reaction 2 WOCl4(g) + B2H6(g) → W(s) + WO2Cl2(g) + 2 BCl3(g) + 3 H2(g) by r2SCAN+rVV10//rev-vdW-DF2 (remark: this method missed its lab check, putting depositions too far uphill) → electronic reaction energy -0.80 eV, reaction free energy with each gas at 1 bar (200 °C) -2.95 eV, reaction free energy with each gas at 1 bar (300 °C) -3.31 eV, reaction free energy with each gas at 1 bar (400 °C) -3.68 eV
Mo(CH<sub>2</sub>CHCHCH<sub>2</sub>)<sub>3</sub>(g) + 3 H<sub>2</sub>(g) → Mo(s) + 6 C<sub>2</sub>H<sub>4</sub>(g) by RPBE//rev-vdW-DF2 (remark: this method missed its lab check, putting depositions too far uphill) → electronic reaction energy -1.33 eV, reaction free energy with each gas at 1 bar (200 °C) -3.35 eV, reaction free energy with each gas at 1 bar (300 °C) -3.82 eV, reaction free energy with each gas at 1 bar (400 °C) -4.27 eV